{"compound": "amorphous In-Ga-Zn-O (In:Ga:Zn = 2:1:2)", "system": "O atom (bonded to 3 In and 1 Zn; 3.40 Å from the defect) at an O vacancy with one H 2.1 Å away (charge -1; as H on metal; the missing O was bonded to 3 In and 1 Zn; the metals nearest to the vacant site are Zn at 1.7 Å, In at 1.7 Å, In at 2.1 Å, In at 2.6 Å and Zn at 3.6 Å)", "method": "HSE06 on r²SCAN geometries", "remark": "such values missed their lab check; a learned potential made the glass; it may ionize in a larger cell; metals trap two of the electrons, and in HSE06 such forms are almost never as stable as charge +1", "quadrupole coupling C_Q of ¹⁷O [MHz]": -3.33}
{"compound": "amorphous In-Ga-Zn-O (In:Ga:Zn = 3:1:1)", "system": "O atom (bonded to 2 In and 2 Ga at 1.89 to 2.44 Å), pristine, quenched model 8", "method": "LAK on r²SCAN geometries", "remark": "such values missed their lab check; a learned potential made the glass", "quadrupole coupling C_Q of ¹⁷O [MHz]": -3.16}
{"compound": "amorphous In-Zn mixed oxide with a molar In-to-Zn ratio of 1:1", "system": "O atom (of a hydroxyl; neighbours Zn at 1.99 Å (which has 4 O), Zn at 2.02 Å (5 O), Zn at 2.08 Å (4 O); H at 0.985 Å; 0.99 Å from the defect) at interstitial H (charge -1; as a hydroxyl; nearest metals In at 2.2 Å, Zn at 2.3 Å, Zn at 2.3 Å, Zn at 2.5 Å and Zn at 2.8 Å)", "method": "HSE06 on r²SCAN geometries", "remark": "such values missed their lab check; a learned potential made the glass; it may ionize in a larger cell; metals trap two of the electrons, and in HSE06 such forms are almost never as stable as charge +1", "quadrupole coupling C_Q of ¹⁷O [MHz]": -5.02, "field-gradient asymmetry η": 0.31}
{"compound": "amorphous In-Ga-Zn-O (In:Ga:Zn = 1:4:1)", "system": "O atom (bonded to 1 In and 2 Ga; 2.92 Å from the defect) at an O vacancy holding one H (charge +1; as H on metal; the missing O was bonded to 1 In, 1 Ga and 1 Zn; nearest metals Ga at 1.9 Å, In at 2.2 Å, Zn at 2.2 Å, Ga at 3.4 Å and Ga at 3.6 Å)", "method": "HSE06 on r²SCAN geometries", "remark": "such values missed their lab check; a learned potential made the glass", "quadrupole coupling C_Q of ¹⁷O [MHz]": 5.98}